Formula & Symmetry & Case & Functional & Result \\
\hline
KNaNb2O6 & R3m & - & HSE03 & computed minimum direct band gap 3.648 eV \\
MgGeO3 & R32 & - & mBJ & electron effective mass m* 0.41 mₑ \\
C15 CaPt2 & Fd-3m & - & rev-vdW-DF2 & density of electronic states g(E) within roughly 0.2 eV on either side of the Fermi level 0.707 states/eV per atom \\
Na2VNbO6 & Fm-3m & - & SevenNet-0 (machine-learned potential) & Voigt–Reuss–Hill shear modulus 81.30 GPa; VRH Young's modulus 210.6 GPa; C11 326.4 GPa; C12 93.56 GPa; C44 63.72 GPa; Poisson's ratio (Voigt–Reuss–Hill average) 0.295 \\
MgZnSi2O6 & C2/c & - & SevenNet-0 (machine-learned potential) & frequency of the lowest Γ-point optical mode (negative values denote imaginary frequencies) 13.01 cm⁻¹ \\
Ta2NbC3 & P-3m1 & - & PET-OMat-S (machine-learned potential) & K0 304 GPa \\
CoNiSi4 & P4/mmm & +0.75% strain applied along the [001] axis & DFT (PBE) & lattice constant a 3.800 Å; unit-cell edge length c 5.406 Å; ρ 4.892 g cm⁻³; average nearest-neighbour interatomic distance 2.322 Å; minimum distance from Ni to its nearest neighbors 2.346 Å; longest Ni–neighbour distance in the first coordination sphere 2.346 Å \\
Fe3PtNi8 & Pmmm & - & DFT (PBEsol) & net spin moment 1.16 μB/atom \\
TiSiN2O & Cm & - & DFT (PBE) & formation energy -1.64 eV per atom \\
SrZn2Sb2 & P-3m1 & +1.5% strain applied along the [11-20] axis & RPBE & E(ε) − E(0) 1.267 meV/atom; σ_uniaxial (tensile > 0) 0.920 GPa \\
Ag2ZnSnH8 & P3m1 & - & DFT (r2SCAN) & volume per atom 14.9 Å^3/atom \\
GeSi2 & P3m1 & - & hybrid DFT (HSE06) & computed minimum direct band gap 1.946 eV \\